Compound, Space group, System, Functional, Remark, Result
AlP, F-43m, "extrinsic stacking fault on (111), repeated every 51 Å", HSE06 on r²SCAN geometries, -, calculated E_g without the fault 2.281 eV
"plasma-free, thermal ALD of MnP-type RhSi on its own Si-terminated (011) face (indexed with b < a < c), dosing CpRh(η2-C2H4)2 before SiH₂I₂", -, "doses: 10 Pa for 2 s then 100 Pa for 10 s, with 5 s purges", a mean-field microkinetic model on RPBE//rev-vdW-DF2 (worse than guessing on published processes), "this model missed its lab check; the model has no sink for the precursor's carbon, so any that stays limits growth; some by-products' volatility is assumed; no growth of RhSi; that may be false, as this functional puts deposition too far uphill", "net GPC (Rh, 100 °C) 0.00 atoms/nm²; net GPC (Si, 100 °C) 0.00 atoms/nm²; net GPC (Rh, 200 °C) 0.00 atoms/nm²; net GPC (Si, 200 °C) 0.00 atoms/nm²; net GPC (Rh, 300 °C) 0.00 atoms/nm²; net GPC (Si, 300 °C) 0.00 atoms/nm²"
gas-phase reaction HF + cyclo[OSiH2OSiH2OSiH2] → HOSiH2OSiH2OSiH2F, -, second reactant: a molecular model of a siloxane ring of three Si; surface modeled: silica, r²SCAN-D4//ωB97X-D3(BJ), not checked against measurements, ΔH‡(298 K) relative to separated reactants on the singlet surface 54.4 kJ mol⁻¹
IrAl, Pm-3m, Mg on Al's site, r²SCAN + defect scattering theory, not checked against measurements; may not be converged with the cell's size; spin-orbit coupling would change it, residual resistivity per atomic percent in the dilute limit 0.802 μΩ cm per at.%
tetragonal (P42/nmc) Hf0.5Zr0.5O2 with La on 6.25% of the cation sites and compensating vacancies on 1.56% of the O sites, -, "clamped to the polar phase's (111) plane at -1% biaxial strain, in its own lowest orientation, one quasi-random Hf15Zr15La2O63 cell", DFT-LDA, "the same calculation in r2SCAN+rVV10 missed its lab check; the tetragonal cell is distorted, and is tetragonal only on average", relative energy with respect to the ferroelectric Pca2_1 film -2.1 meV per formula unit
monoclinic ZrO2, P21/c, "vacancy of Zr, charge -4", r2SCAN meta-GGA, such values missed their lab check, "initial-state E_B(defective) − E_B(pristine) for O 1s, averaged over 2 atoms 2.2 Å from the defect center -1.33 eV; initial-state E_B(defective) − E_B(pristine) for O 1s, averaged over 2 atoms 2.4 Å from the defect center -1.23 eV; initial-state O 1s core-level binding energy shift relative to the pristine crystal, averaged over 2 atoms at 2.5 Å from the defect center (lower value of 2 inequivalent site types at that distance) -1.30 eV; O 1s BE(defective) − BE(pristine), initial state only, single atom, higher-valued of 2 kinds of site at 2.5 Å from the defect centre -1.11 eV; ΔE_B(O 1s) w.r.t. perfect bulk (initial-state approx., 1 atom, 3.6 Å from defect center) -0.69 eV; ΔE_B(O 1s) w.r.t. perfect bulk (initial-state approx., 1 atom, 3.8 Å from defect center) -0.59 eV"
gas-phase reaction Ga(OtBu)3 + NH3 → Ga(NH2)(OtBu)2 + tBuOH, -, -, r²SCAN-D4//PBE0-D3(BJ), not checked against measurements; the saddle lies below the separated products; the reactants first form a complex; the barrier from the reactants' complex may be much higher, "ΔH‡ (298 K), one step, relative to separated reactants -31.0 kJ mol⁻¹"
Ni₂Al₃, P3̄m1, "chemical (antisite) disorder, long-range order parameter S = 0.00, with 1 fully ordered and 0 fully disordered, static lattice, directionally averaged", PBEsol + Kubo-Greenwood, "not checked against measurements; the lattice partly rebuilt itself on relaxing; a cell changed shape, which a film might not allow", residual electrical resistivity 104 micro-ohm cm
amorphous InGaZnO4, -, "Zn atom (bonded to 4 O; 3.51 Å from the defect) at interstitial H (charge +1; as a hydroxyl; nearest metals Zn at 2.4 Å, In at 2.7 Å, In at 2.9 Å, Zn at 2.9 Å and In at 2.9 Å)", r2SCAN meta-GGA, such values missed their lab check; a learned potential made the glass; includes a lasting rearrangement of the glass, ⁶⁷Zn quadrupole coupling C_Q (eQV_zz/h) 31.7 MHz; η (EFG) 0.34
RhAl(110) slab with one C atom substituted at the Rh site 2.3 Å below its Al/Rh-terminated surface, -, C moves off-site on relaxation, r²SCAN+rVV10 on rescaled rev-vdW-DF2 geometries, "the same calculation in rev-vdW-DF2 missed its lab check on pure metals; metastable, as the impurity lies over 1 eV lower away from the site", "formation energy of substitutional C at the Rh site with respect to CH₄(g) − 2 H₂(g) and Rh(s) 6.79 eV; E_seg (vs. equivalent site 4.3 Å deep, negative when this site is preferred) -0.40 eV"
nitrogen-on-oxygen substitutional defect in amorphous indium-gallium-zinc oxide (In:Ga:Zn molar ratio of 10:1:1), -, "O site, d(O–In) = 2.08, 2.11, 2.52 Å and d(O–Zn) = 2.09 Å in the defect-free structure", DD-PBE0, "a learned potential made the glass; not checked against measurements, and a related check on crystals missed; a single hole may be bound too weakly; one site in one model; may include the glass's own relaxation", (+1/0) thermodynamic transition level below the conduction band edge 0.43 eV; (0/-1) thermodynamic transition level below the conduction band edge 0.97 eV; (+1/0) thermodynamic transition level above the valence band edge 2.19 eV; (0/-1) thermodynamic transition level above the valence band edge 1.65 eV
β-Si3N4(0001) with 6.0 OH and 6.0 NH per nm², -, "reaction O-H* + Ru(acac)3 → O-Ru(acac)2* + Hacac (Ru(acac)3 = tris(acetylacetonato)ruthenium), 1.50 nm² cell, gas at 10 Pa", transition-state theory on rev-vdW-DF2//r²SCAN+rVV10, "this method missed its lab check on sticking probabilities; a lower, reacted state exists; the saddle covers only part of the step; the slab has a lower form", "base-10 logarithm of the per-site net rate in s⁻¹ at 150 °C, assuming no competing reactions -8.7; base-10 logarithm of the per-site net rate in s⁻¹ at 250 °C, assuming no competing reactions -7.8; base-10 logarithm of the per-site net rate in s⁻¹ at 350 °C, assuming no competing reactions -7.2; base-10 logarithm of the per-site net rate in s⁻¹ at 450 °C, assuming no competing reactions -6.7"
clean molybdenum (110) surface, -, "tetrakis(dimethylamido)molybdenum adsorbed on a full inhibitor layer of butanethiol (bound by BuSH → C4H9S* + ½ H2; 5.9 per nm²), 1.54 nm² surface unit cell, gas-phase pressure of 10 Pa", transition-state theory on rev-vdW-DF2//r²SCAN+rVV10, not checked against measurements; with estimated vibrations, "log10(θ) at adsorption-desorption equilibrium for the intact molecule, 250 °C, reactions ignored -11.6"
gas-phase dissociative ionization e⁻ + SnMe2(vinyl) → SnMe2 + C2H3⁺ + 2 e⁻, -, -, ωB97M-V//ωB97X-D3(BJ), not checked against measurements, minimum energy thermochemically required for the reaction at 0 K 10.46 eV
zinc-blende SiGe, -, "Fᵢ–V_Ge, an ordered alloy, charge -2, spin 1/2, about Cs symmetry, nucleus: Si with 4 Ge at 2.41 to 2.45 Å, 2.45 Å from the atom with the most spin, mean of 2 alike", HSE06 hybrid DFT, the isotropic part lacks core polarization, isotropic HFCC of ²⁹Si -44.3 MHz; anisotropic part b of the silicon-29 hyperfine interaction (where A∥ = a + 2b) -5.94 MHz
"Si(111), with one H on each top Si atom", -, "etch step (*Si)SiBr3 + Br(g) → *Si• + SiBr4(g) (Br• breaking the last Si-Si back bond), 1.15 nm² cell", HSE06-D3(BJ)//r²SCAN+rVV10, not checked against measurements; its electronic state is in doubt, energy to desorb the gaseous product 0.61 eV
gaseous ReF4, -, name: rhenium tetrafluoride, CCSD(T)//ωB97X-D3(BJ), not checked against measurements; a large triples correction, vertical IE 10.95 eV
2H-WSe₂, -, H_Se defect, G0W0@r²SCAN + r²SCAN+rVV10 relaxation energies, not converged with the cell's size; not checked against measurements, (+1/0) thermodynamic transition level above the valence band edge 0.43 eV; (0/-1) thermodynamic transition level above the valence band edge 1.04 eV
"isolated Na atom on defective free-standing ML InSe (one V_Se, upper face)", -, transition-state structure for through-plane migration across the sheet, r²SCAN+rVV10, -, z (mid-plane of the sheet = 0) -1.95 Å; QTAIM charge of Na 0.79 e; Hirshfeld spin moment of Na 0.01 μB; total magnetic moment 1 μB; shortest sodium–selenium distance 2.56 Å; shortest sodium–indium distance 2.73 Å
gas-phase dissociation GaH(OMe)⁻ → GaH + OCH3⁻, -, -, ωB97M-V//ωB97X-D3(BJ), not checked against measurements, fragmentation energy at 0 K 2.29 eV
reaction NH* + O* → OH* + N* on Al-terminated γ-TiAl(110), -, -, rev-vdW-DF2, this method missed its lab check, transition-state energy relative to the separately adsorbed reactants 1.21 eV
"RuCp2 adsorbed on hydroxylated monoclinic HfO2(-111), with 2.3 terminal OH and 2.3 bridging OH per nm²", -, "adsorbed without dissociation, 0.76/nm²", r²SCAN+rVV10, -, shortest bond length between an C atom of the adsorbate and an Hf atom of the surface 2.86 Å; maximum change in C–C bond length upon adsorption 0.013 Å
Pt, Fm-3m, Zn on Pt's site, DFT (PBEsol), this method missed its lab check, triply degenerate eigenvalue of the elastic dipole tensor (> 0 for dilatation of the crystal) -3.3 eV
nitrogen-on-oxygen substitutional defect in amorphous indium-gallium-zinc oxide (In:Ga:Zn molar ratio of 3:1:1), -, "O site with bonds to Zn (1.91, 1.94 Å) and In (2.10 Å) before defect formation, ε_F at the CBM, μ = ½E(N₂) and ½E(O₂)", r2SCAN meta-GGA, "a learned potential made the glass; not checked against measurements, and a related check on crystals missed; one site in one model; may include the glass's own relaxation; in a larger cell the conduction band may take its electrons", formation energy of the defect in the -1 charge state 4.45 eV
amorphous Al₂O₃ surface bearing 7.2 OH groups per nm², -, "Mo(CO)6 adsorbed on a full inhibitor layer of aniline (bound by aniline + OH* → C6H6N* + H2O; 4.5 per nm²), less one molecule per cell,, 1.11 nm² surface unit cell, gas-phase pressure of 10 Pa", transition-state theory on rev-vdW-DF2//r²SCAN+rVV10, not checked against measurements; one patch of a glass that a learned potential made; the slab has a lower form; with estimated vibrations, "log10(θ) at adsorption-desorption equilibrium for the intact molecule, 250 °C, reactions ignored -9.4"
H loss from CH₃CH₂CH₃* to give CH₃CH₂CH₂* and H* on the Si-terminated (210) facet of TiSi (axis convention b < c < a), -, -, RPBE//rev-vdW-DF2, -, transition-state energy referenced to the vapour-phase reactant 1.50 eV
a free-standing (100) film of 4 cation layers cut from polar orthorhombic (Pca21) Hf0.5Zr0.5O2, -, "polar axis c, Hf and Zr in alternate planes, bare", r²SCAN+rVV10, not checked against measurements; it may have no barrier to the lower form; only metastable, ⟨d_bond⟩ in cation layer 1 from the P+ face 2.044 Å; ⟨d_bond⟩ in cation layer 2 from the P+ face 2.093 Å; ⟨d_bond⟩ in cation layer 3 from the P+ face 2.093 Å; ⟨d_bond⟩ in cation layer 4 from the P+ face 2.042 Å
hydrogen adatom on the (100) face of CoSi with both cobalt and silicon in the terminating layer, -, -, r²SCAN+rVV10//rev-vdW-DF2, the same calculation in rev-vdW-DF2 missed its lab check; the slab's lower magnetic state isn't used, formation energy E_f with respect to gaseous H₂ -0.29 eV
SiH₂F₂ adspecies on the Si termination of TaSi₂(101̄2), -, -, r²SCAN+rVV10//rev-vdW-DF2, the same calculation in rev-vdW-DF2 missed its lab check on binding energies, adsorption free energy in the harmonic approximation at 200 °C and 10 Pa 0.31 eV; adsorption free energy in the harmonic approximation at 300 °C and 10 Pa 0.57 eV; adsorption free energy in the harmonic approximation at 400 °C and 10 Pa 0.83 eV
adsorbate-free Ru(0001), -, "band of the B-F stretch of F bonded to B and Ru (one mode per cell) at the reacting site before the step F* + BF2* → BF3 (earlier: BF3 dissociates at its bond to F), in-plane cell area of 1.0 nm²", r²SCAN+rVV10, such values missed their lab check in r2SCAN+rVV10, harmonic vibrational frequency 980 cm^-1
the gas-phase dissociative ionization e⁻ + Me2NNH2 → (CH3)2NNH + H⁺ + 2 e⁻, -, "parent molecule: 1,1-dimethylhydrazine", PBE0-D3(BJ)//ωB97X-D3(BJ), -, minimum energy thermochemically required for the reaction at 0 K 16.85 eV
Co, Fm3̄m, "freestanding (100) thin film (t = 1.21 nm), 7-layer slab at 300 K, current in the [011] direction, from site projections within atomic spheres", DFT (PBEsol), -, "proportion of the total ballistic conductance G_bal in atomic plane 1, counting from the top 15.5 %; proportion of the total ballistic conductance G_bal in atomic plane 2, counting from the top 13.5 %; proportion of the total ballistic conductance G_bal in atomic plane 3, counting from the top 14.4 %; proportion of the total ballistic conductance G_bal in atomic plane 4, counting from the top 13.1 %"